Simulation summary

Compound; System; Method; Remark; EA (Arrhenius) for volatile product desorption at 250 °C [eV]; Base-10 logarithm of the product desorption rate constant in s⁻¹ at 250 °C
a-SiO₂ with a surface OH coverage of 4.1 per nm²; "reaction O-H* + AlMe2(OiPr) → O-AlMe2* + iPrOH (AlMe2(OiPr) = isopropoxodimethylaluminium) at a full inhibitor layer of (dimethylamino)trimethylsilane (bound by SiMe3(NMe2) + H* → SiC3H9* + C2H7N; 2.8 per nm²), less one molecule per cell,, surface cell area 1.45 nm², p = 10 Pa"; transition-state theory on optB88-vdW//r²SCAN+rVV10; "not checked against measurements; one patch of a glass that a learned potential made; the slab has a lower form; with estimated vibrations"; 0.63; 10.9
a-Ta₂O₅ with a surface OH coverage of 4.7 per nm²; reaction O-H* + Si(nPr)(OMe)3 → O-Si(nPr)(OMe)2* + MeOH (Si(nPr)(OMe)3 = trimethoxy(propyl)silane), surface cell area 1.27 nm², p = 10 Pa; transition-state theory on rev-vdW-DF2//r²SCAN+rVV10; "not checked against measurements; one patch of a glass that a learned potential made; other bonds change too; the slab has a lower form"; 0.62; 10.2
amorphous MoO₃ with 4.1 OH/nm² (model of the native oxide on Mo); reaction O-H* + HfCp(NMe2)3 → O-Hf(C5H5)(NMe2)2* + HNMe2 (HfCp(NMe2)3 = (cyclopentadienyl)tris(dimethylamido)hafnium), surface cell area 1.46 nm², p = 10 Pa; transition-state theory on optB88-vdW//r²SCAN+rVV10; "not checked against measurements; an upper limit; one patch of a glass that a learned potential made"; 0.61; 12.2
a-TiO₂ with chemisorbed Ru(CO)₃(tmm·H) (OH: 4.1 nm⁻², bound through O, formed from Ru(tmm)(CO)₃ + O-H*); reaction Ru(CO)3(tmm·H)* + H2 → RuH(CO)3(tmm·H)* + H* (with that H on an atom that held the fragment, and then RuC7H8O3 leaves to the gas), surface cell area 1.46 nm², p = 10 Pa; transition-state theory on rev-vdW-DF2//r²SCAN+rVV10; "not checked against measurements; one patch of a glass that a learned potential made"; 0.62; 12.5